[r²SCAN-D4//ωB97X-D3(BJ)] intermediate in the gas-phase ligand metathesis HfF₄ + Ga(CH₃)₃ → Hf(CH₃)F₃ + Ga(CH₃)₂F, singlet, with both the reactant and the product bonds (remark: not checked against measurements): ΔH_298 with respect to the isolated reactants = -50.0 kJ/mol